Calculated properties

Crystal, Space group, System, Method, Remark, Result
hydrogen-passivated silicon (001) 2×1 surface with one buried As atom just under the reaction site, -, "reaction H* + H* → H2(g) (recombinative desorption) at neighbouring atoms of two dimers in one row (Si-H and Si-H), 2.36 nm² slab cell", HSE06-D3(BJ)//r2SCAN+rVV10, r2SCAN+rVV10 missed its lab check on barriers; its electronic state is in doubt, activation energy 1.63 eV; activation energy of the reverse reaction starting from the adsorbed products 0.46 eV
"gallium zinc oxide (amorphous, 1 Ga per 5 Zn)", -, "Zn atom (bonded to 4 O; 3.93 Å from the defect) at an O vacancy holding two H (charge +2; as one H on metal and a hydroxyl; the missing O was bonded to 4 Zn; nearest metals Zn at 2.1 Å, Zn at 2.2 Å, Zn at 2.3 Å, Zn at 2.8 Å and Zn at 3.7 Å)", HSE06 on r2SCAN geometries, such values missed their lab check; a learned potential made the glass, ⁶⁷Zn quadrupolar coupling constant C_Q 31.1 MHz
SiO2 on 4H-SiC(11-20), -, Si atom (bonded to 4 O at 1.61 to 1.62 Å; 3.6 Å from the defect's centre; 3.3 Å into the amorphous SiO2 from the interface) at interstitial C (charge 0; 4.7 Å into the amorphous SiO2 from the interface) in a stack, r2SCAN ΔSCF on HSE06 geometries, atoms' shifts narrowly missed their lab check; one small model of the interface; the frozen core made Si's shifts 12% too large in test molecules, Si 2p chemical shift relative to the same atom in the absence of the defect 0.07 eV
Al segregant at the N-terminated Ir(111)/TiN(111) coincidence interface, -, "solute on the most open Ir site, one per 1.02 nm², 16:13 cell match, 13.9° rotation, TiN strain 0.8% and 0.8%", r2SCAN, "not checked against measurements; an idealized interface, with no sites tried inside the TiN", segregation energy from substitutional solution in bulk iridium (negative when the solute is bound) -0.12 eV
ScSi, Cmcm, "jump of one host Si atom into a neighboring Si vacancy, 3.99 Å jump with fractional vector -1, 0, 0", PBEsol, not checked against measurements; not relaxed in its magnetic state, migration barrier 4.02 eV
gaseous SiH(OH), -, name: hydrido(hydroxo)silicon, binary-encounter-Bethe (BEB) theory on Hartree-Fock orbitals with an ωB97M-V threshold, not checked against measurements, total electron ionization cross section at 10 eV 0.224 Å²; total electron ionization cross section at 12 eV 0.702 Å²; total electron ionization cross section at 15 eV 1.33 Å²; total electron ionization cross section at 20 eV 2.57 Å²; total electron ionization cross section at 30 eV 4.24 Å²; total electron ionization cross section at 50 eV 5.41 Å²
"Mo(110)-(2×1)-O surface (0.5 ML, threefold hollow sites)", -, "reaction TiCl4 → TiCl3* + Cl* (dissociative adsorption), 1.12 nm² slab cell", RPBE//r2SCAN+rVV10, not checked against measurements, "reaction energy from separated reactants to product -0.14 eV; reaction energy for the lowest-energy site found, from separated reactants to product -0.64 eV"
aqueous [Mo(NO3)(H2O)5]²⁺ ion, -, "octahedral, quartet, ligand bound by 1 O; ligand, in any protonation state: nitrate", B3LYP-D4/C-PCM with no outer waters, -, d(Mo–O_ligand) 2.098 angstrom; shortest Mo–OH2 bond length 2.126 angstrom; greatest molybdenum–oxygen bond length to an aqua ligand 2.142 angstrom